Computed values

1. Cu3Rh (Immm): r2SCAN+rVV10 V/N 12.0 Å^3/atom